N$_2$* on F-precovered Mo(110), 10.7 F nm⁻² (1.12 nm² cell) was studied in rev-vdW-DF2 (remark: the layer rearranges into a higher form than its reference, and a lower one may exist; the layer has a lower arrangement that the search missed), where its shortest bond from adsorbate N to surface Mo equals 2.06 Å and its N-N bond length within the adsorbate equals 1.33 Å.